Relaxed structures from a DFT study of the gas-phase oxidative addition Pt(CH3)2 + PH3 → PtH(CH3)2(PH2)

They can include metastable forms and fragments. Learned potentials proposed many of the starting structures.

A free molecule (2 C, 9 H, 1 P and 1 Pt atoms, triplet), relaxed in ωB97X-D3(BJ):
13
pbc="F F F"
Pt -0.034 0.443 -0.312
C -0.668 -1.437 0.35
H -1.286 -1.323 1.251
H 0.277 -1.951 0.602
H -1.207 -1.991 -0.43
C 0.051 1.191 1.597
H 0.606 2.142 1.623
H -0.974 1.374 1.961
H 0.543 0.464 2.264
H -0.613 1.83 -0.838
P 0.54 -0.213 -2.423
H 1.487 -1.264 -2.48
H 1.278 0.736 -3.165

The reactants' complex (2 C, 9 H, 1 P and 1 Pt atoms, singlet), relaxed in ωB97X-D3(BJ):
13
pbc="F F F"
Pt -0.568 -0.369 -0.189
C -1.624 0.991 -1.291
H -1.086 1.322 -2.195
H -1.91 1.887 -0.713
H -2.56 0.493 -1.621
C 0.88 0.989 0.121
H 0.649 1.935 -0.388
H 0.967 1.171 1.205
H 1.835 0.592 -0.261
P 0.576 -1.913 1.044
H -0.07 -2.69 2.032
H 1.271 -2.972 0.415
H 1.64 -1.437 1.84

An intermediate (2 C, 9 H, 1 P and 1 Pt atoms, singlet), relaxed in ωB97X-D3(BJ):
13
pbc="F F F"
Pt 0.167 -0.121 0.298
C -0.802 0.357 -1.42
H -1.721 -0.252 -1.455
H -0.141 0.069 -2.255
H -1.071 1.417 -1.527
C 0.211 1.876 0.602
H 0.763 2.022 1.548
H 0.733 2.411 -0.207
H -0.801 2.3 0.707
P 0.816 -2.074 1.249
H 0.085 -1.993 -0.067
H -0.046 -3.063 1.776
H 1.807 -2.949 0.75
